Simulation summary

[G₀W₀@r2SCAN, before the exciton] CuAu-I ordered InGaAs2 (P-4m2): calculated G₀W₀ quasiparticle gap (excitonic effects neglected) = 0.65 eV
[HSEsol] tetragonal MgCdSe2 (P-4m2, tetragonal): high-frequency dielectric constant = 5.13, frequency of the softest optical mode at the Brillouin-zone center = 62 cm⁻¹, maximum phonon frequency ω_max at Γ (with NAC) = 323 cm⁻¹
[Boltzmann equation in PET-OMat, on a structure that the potential relaxed and DFT didn't] cubic TiV2O4 (Fd-3m, cubic), temperature: 300 (remark: without scattering by spins): lattice thermal conductivity along the b axis at 300 K from the Boltzmann transport equation with a machine-learning potential = 26.57 W/m·K, lattice thermal conductivity along [001] at 300 K obtained by solving the BTE with MLIP force constants = 26.57 W/m·K
[r2SCAN+rVV10] CuCdAlTe3 (Cm): V/N = 29.4 Å^3/atom
[rev-vdW-DF2] AgPS (Pnma): E_form = -0.11 eV/atom
[rev-vdW-DF2] rhombohedral GeSbTe3 (R3m, rhombohedral): E_form = -0.07 eV/atom
[r2SCAN+rVV10] cubic Ga4As3P (P-43m, cubic), (100) surface: surface energy γ = 1.24 J/m2
[r2SCAN+U] LuTiO3 perovskite: shear elastic modulus = 75 GPa, E = 199 GPa
[DFT-r2SCAN] Ti2TcIn (P4/mmm): E_form = -0.47 eV/atom
[r2SCAN's bands fitted to HSE06's (with spin-orbit coupling)] tetragonal MgZn3Te4 (I-42m, tetragonal): HSE06+SOC band gap of the bands used = 2.18 eV
[DFT-r2SCAN] PrRuSn (Pnma) (remark: 4f moments left out): net magnetic moment μ = 0.00 μB per atom
[Boltzmann equation in r2SCAN+rVV10] AlSiCN (P3m1): off-diagonal share of the lattice thermal conductivity at 300 K from r2SCAN Boltzmann transport = 0.02 %, highest-to-lowest directional ratio of lattice thermal conductivity κl at 300 K obtained by solving the BTE with r2SCAN force constants = 1.45, r2SCAN BTE phonon thermal conductivity κph in the direction of poorest heat conduction at 300 K = 237.84 W/m·K, mean relative phonon linewidth at 300 K (BTE, r2SCAN) = 0.18 %, mean phonon thermal conductivity κph at 300 K calculated using r2SCAN with van der Waals corrections = 309.4 W/m·K